Calculated properties

Within a mean-field microkinetic model on RPBE//rev-vdW-DF2 (worse than guessing on published processes), thermal ALD of NiSi from sequential Ni(CO)$_4$ and then SiH$_2$I$_2$ pulses on mixed Ni/Si-terminated NiSi(010) (b < a < c axis setting) (doses: 10 Pa for 2 s then 100 Pa for 10 s, with 5 s purges) (remark: this model missed its lab check; growth from the precursor alone may be false; the model has no sink for the precursor's carbon, so any that stays limits growth; saturation is unsure, as dense layers rebuild the surface; no growth of NiSi; that may be false, as this functional puts deposition too far uphill) is found to have a net areal density of Ni atoms added per cycle at 100 °C of 0.067 atoms/nm², a net areal density of Si atoms added per cycle at 100 °C of 0.033 atoms/nm², a net areal density of Ni atoms added per cycle at 200 °C of 0.12 atoms/nm² and a net areal density of Si atoms added per cycle at 200 °C of 0.12 atoms/nm². thermal ALD of nickel on Ni(111) from bis(ethylcyclopentadienyl)nickel(II), then H$_2$ (doses: 10 Pa for 2 s then 100 Pa for 10 s, with 5 s purges) was studied in a mean-field microkinetic model on RPBE//rev-vdW-DF2 (worse than guessing on published processes) (remark: this model missed its lab check; the model has no sink for the precursor's carbon, so any that stays limits growth; no growth of Ni; that may be false, as this functional puts deposition too far uphill), where its net areal density of Ni atoms added per cycle at 100 °C equals 0.00 atoms/nm², its net areal density of Ni atoms added per cycle at 200 °C equals 0.00 atoms/nm², its net areal density of Ni atoms added per cycle at 300 °C equals 0.00 atoms/nm² and its net areal density of Ni atoms added per cycle at 400 °C equals 0.00 atoms/nm².